Simulation summary

Pt$_{2}$NiCo$_{5}$Fe$_{6}$ (No. 38) | DFT (PBEsol) | net magnetic moment μ: 1.86 μ_B/atom
MgCrO3 (R-3) | DFT-LDA | net magnetic moment μ: 0.40 μ_B/atom
TiAuZn2, (110) film, about 9 Å thick, with Ag for the outermost Zn | HSE06 hybrid DFT | net magnetic moment μ: 0.13 μ_B/atom
AgNiPt$_{2}$ (No. 166) | r2SCAN meta-GGA | net magnetic moment μ: 0.38 μ_B/atom
Co$_{7}$Ti$_{2}$ (001) surface (No. 69), 5.8 Å film | r2SCAN meta-GGA (remark: doubtful) | net magnetic moment μ: 1.00 μ_B/atom
Ga$_{3}$CoLa$_{3}$Ge$_{2}$ (10$\bar{1}$0) surface (No. 189), 12.4 Å film | DFT (PBEsol) | net magnetic moment μ: 0.00 μ_B/atom
NiErC$_{2}$ (No. 38) | r2SCAN meta-GGA | net magnetic moment μ: 0.74 μ_B/atom
Fe$_{4}$Co$_{8}$SiGe$_{3}$ (No. 221) | r2SCAN meta-GGA | net magnetic moment μ: 1.49 μ_B/atom
Li2UN2 (P-3m1), (11-20) surface, 8.6 Å film | r2SCAN meta-GGA | net magnetic moment μ: 0.40 μ_B/atom
Rh8CoNi (P2/m) | r2SCAN meta-GGA | net magnetic moment μ: 0.37 μ_B/atom
BaHo2PdO5 (P4/mbm) | r2SCAN meta-GGA | net magnetic moment μ: 0.89 μ_B/atom
MnFe2Ni3 (Amm2), (110) surface, 4.9 Å film | r2SCAN meta-GGA | net magnetic moment μ: 2.09 μ_B/atom
InNi$_{3}$ (10$\bar{1}$0) surface (No. 194), 9.1 Å film | DFT (PBEsol) | net magnetic moment μ: 0.16 μ_B/atom
VZr$_{4}$CN$_{4}$ (110) surface (No. 107), 6.8 Å film | r²SCAN+rVV10 | net magnetic moment μ: 0.14 μ_B/atom
L21 AlCo$_{2}$Zr | DFT (PBEsol) | net magnetic moment μ: 0.24 μ_B/atom; vs experiment: saturation moment per atom = 0.152 μB (at 4.2 or 5 K)
CoCu8 (I4/mmm), (001) surface, 5.3 Å film | r2SCAN meta-GGA | net magnetic moment μ: 0.19 μ_B/atom